Simulation summary

At the HSE06 level, alpha-B3EuO6 shows a maximum atom-resolved spin moment of 5.963 μB.

At the PET-OMat-S (machine-learned potential) level, the (001) surface plane of CaLa4N4 (I4/m) (7.9 Å film) shows a surface energy of 0.46 J m-2.

According to HSE12s, the (001) surface of TeSe (P212121) (5.6 Å film) (remark: doubtful: this k-mesh is coarse for a metal) has an ionization potential of 5.01 eV.

At the HISS+SOC level, the (010) surface plane of Cd2HgO3 (Imm2) (21.7 Å film) shows a calculated bandgap of 1.17 eV.

According to r²SCAN+rVV10, the (110) surface plane of AuNiSn3 (P2_1/c) (9.2 Å film) has a surface energy of 0.67 J m-2.

At the PBEsol level, a neutral missing lanthanum atom (site 2 of 2) in La3ScY12 (P4/mmm) (32-atom cell) shows a D(E) averaged from about 0.4 eV below to about 0.4 eV above E_F of 1.587 states/eV per atom.

At the PBEsol level, the (100) surface plane of HfSiTa (P4/nmm) (9.5 Å film) shows a work function of 4.24 eV.

According to r2SCAN, the (10-10) surface plane of BaMg2 (P6_3/mmc) (17.0 Å film) has a D(E) averaged from about 0.2 eV below to about 0.2 eV above E_F of 0.855 states/eV per atom.

According to r2SCAN, the (10-11) surface plane of Co6Nb4Ta3 (R-3m) (4.2 Å film) (remark: doubtful) has a work function of 4.06 eV.

Experimentally, bulk MoGe2 (phase not stated) has a band gap of 0 eV (metallic, no gap). At the HSE06 level, the (100) surface plane of C11b molybdenum digermanide (9.9 Å film) shows a calculated bandgap of 0.00 eV.

At the PET-OMat-S (machine-learned potential) level, the (001) surface plane of AlFeGe (P4/nmm) (21.9 Å film) shows a surface energy of 1.18 J m-2.

According to HSE06, the (001) surface plane of Cl5Cs2IrO (Cmcm) (4.3 Å film) has a calculated bandgap of 2.64 eV.

At the HSE06 level, the (101) surface plane of GaRuSr (P4/nmm) (3.8 Å film) (remark: doubtful: it includes the strain energy of another functional's geometry) shows a surface energy of 1.07 J m-2.

According to PBEsol, SrCuGe (I41md) has a volume of 22.2 Å^3/atom.

According to LAK, BaCuBi (P-6m2) has a D(E) averaged from about 0.4 eV below to about 0.4 eV above E_F of 0.283 states/eV per atom.

According to PBEsol, the (010) surface plane of S3SbY (P2_1/m) (10.1 Å film) has a calculated lowest direct bandgap of 1.510 eV.

At the PET-MAD-S 1.6 (machine-learned potential) level, RbLiH2Br2Cl2 (C2) shows an isotropic aggregate V_S of 1.581 km s⁻¹ and a Θ_D (elastic) of 178.0 K.

According to r2SCAN, a neutral Cu vacancy in IrRh3Cu3 (P63/m) (28-atom cell) has a mean outward relaxation of the nearest neighbours around the defect of -0.020 Å and a largest displacement magnitude among host-lattice atoms of 0.041 Å.

According to HSE06@PBE, HfPtS6Sn (Cm) has a calculated bandgap of 1.98 eV.

According to AM05, the (001) surface plane of MoW6 (Fmmm) (15.6 Å film) has a work function of 4.40 eV.

According to HSEsol, SnTi35 (P6/mmm) has a D(E) averaged from about 0.4 eV below to about 0.4 eV above E_F of 0.632 states/eV per atom.

According to LDA, Ag3Ca2In2 (C2/m) (remark: doubtful: it includes the strain energy of another functional's geometry) has an enthalpy of formation of -0.33 eV/atom.

According to PBEsol, the (110) surface of MnFe2CoNi2 (P4/mmm) (5.2 Å film) has a work function of 4.75 eV.

Experimentally, ZnSnP2 (I-42d) has a band gap of 1.45 eV (chalcopyrite). According to TASK, chalcopyrite zinc tin phosphide (I-42d) has a calculated largest energy gap near the Fermi level of 1.876 eV and a calculated ε(lowest unoccupied) − ε(highest occupied) of 1.876 eV.

At the PBEsol level, chlorine replacing phosphorus in Ba4GeP (P4/mmm) (1 in 4) shows a D(E) averaged from about 0.4 eV below to about 0.4 eV above E_F of 0.711 states/eV per atom.

According to r²SCAN+SOC, a neutral missing scandium atom (8-fold site) in CuIr2Sc3 (P4/mmm) (24-atom cell) has a D(E) averaged from about 0.4 eV below to about 0.4 eV above E_F of 0.475 states/eV per atom.

At the PBEsol level, As2GaIn3N2 (Cm) shows an enthalpy of formation of -0.03 eV/atom.

According to PBEsol, a neutral Ni vacancy (5-fold site) in CeNi2As2 (P4/nmm) (30-atom cell) has a mean outward relaxation of the nearest neighbours around the defect of -0.059 Å and a largest displacement magnitude among host-lattice atoms of 0.070 Å.

According to HSEsol, the (100) surface of Pd8Cu2In (C2/m) (13.2 Å film) has a calculated bandgap of 0.00 eV.

At the r²SCAN+SOC level, a neutral missing sulfur atom (next to 2 Ta and 1 W) in S4TaW (Pmmn) (24-atom cell, from the pure elements) (remark: doubtful: it includes the strain energy of another functional's geometry) shows a defect formation enthalpy ΔH_f of 3.06 eV.

According to r2SCAN, boron replacing carbon in AgCRuY2 (P4/mmm) (1 in 6) has a unit-cell edge length a of 5.002 Å, a c of 3.891 Å, an average distance from the impurity site to the 2 nearest atoms of 1.988 Å and a change in average atomic volume of 1.015 %.

According to r2SCAN, the (10-10) surface plane of GaMg2 (P-62m) (20.1 Å film) has a D(E) averaged from about 0.2 eV below to about 0.2 eV above E_F of 0.290 states/eV per atom.